Q: What does hybrid DFT (HSE06) give for the (110) face of tetragonal Mo₃Cr₄ (I4/mmm, no. 139) (8.4 Å thick layer) (remark: doubtful: it includes the strain energy of another functional's geometry)?
A: The surface energy per unit area is 3.32 J/m2.

Task: estimate the DFT (r2SCAN) result for the (100) face of tetragonal TiRhCu₂ (I4/mmm, no. 139) (7.1 Å thick layer).
Answer: surface energy per unit area 2.22 J/m2

Task: estimate the rev-vdW-DF2 result for the (001) surface of BaMgS2 (Pnma) (13.8 Å film) (remark: doubtful: it includes the strain energy of another functional's geometry).
Answer: surface energy per unit area 0.72 J/m2

Q: What does MS-B86bl give for the (112̄0) face of hexagonal hafnium disilicide (P6₂22, no. 180) (10.6 Å thick layer) (remark: doubtful: it includes the strain energy of another functional's geometry)?
A: The surface energy per unit area is 1.79 J/m2.